Simulation summary

TiHfWC3 (Imm2) | r2SCAN meta-GGA | average DOS within approximately ±0.2 eV of the Fermi level 0.287 states/eV per atom | directionally averaged bare plasma frequency 5.693 eV | (ρλ)_avg over directions 10.76 10⁻¹⁶ Ω m²
SnGeSi8 (R3m) | r2SCAN meta-GGA (remark: without LO-TO splitting) | maximum zone-center phonon frequency (no LO-TO splitting) 501 cm-1